orthorhombic In4N2AsSb in Pmm2
functional: r²SCAN
energy of formation: 0.08 eV/atom

monoclinic Ca2Ag2ZnNi7 in Pm
functional: MS-PBEl
remark: doubtful: it includes the strain energy of another functional's geometry
energy of formation: -0.03 eV/atom

hexagonal TaPbSe2 in P63/mmc
functional: SevenNet-l3i5 (machine-learned potential)
energy of formation: -0.65 eV/atom

tetragonal Sc2In3Al2N7 in I4mm
functional: PET-OMat-S (machine-learned potential)
energy of formation: -0.66 eV/atom

tetragonal Pb3Ge2Sn in I-4m2
functional: DFT-LDA
remark: doubtful: it includes the strain energy of another functional's geometry
energy of formation: 0.23 eV/atom

triclinic Hf3PtSe8 in P1, P1 ordering
functional: BEEF-vdW
remark: doubtful: it includes the strain energy of another functional's geometry
energy of formation: -1.01 eV/atom

rhombohedral HgMg4Se2Te3 in R3m
functional: SOGGA
remark: doubtful: it includes the strain energy of another functional's geometry
energy of formation: -0.73 eV/atom

FeNi8Cu2 in C2/m
functional: GGA-PBEsol
energy of formation: -0.01 eV/atom

orthorhombic Sr4Cd3Ga in Pmm2
functional: r²SCAN
energy of formation: -0.35 eV/atom

Y6Ga2CN in P4/mmm
functional: GGA-PBEsol
energy of formation: -0.82 eV/atom

tetragonal Nd2MnReGa2 in P-4m2
functional: r²SCAN
remark: doubtful: it includes the strain energy of another functional's geometry
energy of formation: -0.17 eV/atom

monoclinic Fe2Pd8Ni in C2/m
functional: MACE-MPA-0 (machine-learned potential)
energy of formation: -0.06 eV/atom

Ag2AuSbTe4 in I-42m
functional: GGA-PBEsol
energy of formation: 0.03 eV/atom

rhombohedral TiSe2 in R-3m
functional: RPA@r²SCAN
energy of formation: -1.19 eV/atom

rhombohedral NaScBi2O6 in R3
functional: WC
energy of formation: -1.80 eV/atom

monoclinic Mg5ZnS2Te4 in Cm
functional: GGA-PBEsol
energy of formation: -0.90 eV/atom

tetragonal HgZn4SSe4 in I-4m2
functional: GAM
energy of formation: -0.45 eV/atom

hexagonal Nb4InGaC2 in P-6m2
functional: r²SCAN
energy of formation: -0.60 eV/atom

SrCo2GeP in Cm
functional: DFT-LDA
remark: doubtful: it includes the strain energy of another functional's geometry
energy of formation: -0.74 eV/atom

ZrCu2Sb in P63/mmc
functional: AM05
energy of formation: -0.21 eV/atom

cubic K2CaPbBr6 in Fm-3m
functional: PBEsol+D3(BJ)
remark: doubtful: it includes the strain energy of another functional's geometry
energy of formation: -1.92 eV/atom

trigonal TiP2O6F2 in P-3
functional: rev-vdW-DF2
energy of formation: -2.70 eV/atom

monoclinic Sc6SiC in P2/m
functional: OFR2
remark: doubtful: it includes the strain energy of another functional's geometry
energy of formation: -0.22 eV/atom

Ti2WGe2 in P4/mbm
functional: r²SCAN
energy of formation: -0.52 eV/atom

tetragonal PbVO3 in P4/mmm
functional: HSE
energy of formation: -1.81 eV/atom

GeC2P4 in Pn-3m
functional: GGA-PBEsol
energy of formation: 1.49 eV/atom

Tl2PdF3I in Amm2
functional: GGA-PBEsol
energy of formation: -1.26 eV/atom

trigonal HfV2SSe5 in P3m1
functional: r²SCAN
remark: doubtful: it includes the strain energy of another functional's geometry
energy of formation: -1.06 eV/atom

hexagonal Ru6HfGe4 in P-6m2
functional: HSE
energy of formation: -0.36 eV/atom

CaLaY2Te4 in Imma, Imma order with 62% unlike pairs
functional: TM
energy of formation: -1.52 eV/atom

orthorhombic ScHf2In3 in Cmmm
functional: r²SCAN
energy of formation: -0.32 eV/atom

monoclinic Hf3TiRh4Si4 in Cm
functional: PET-OMAD-S (machine-learned potential)
energy of formation: -1.10 eV/atom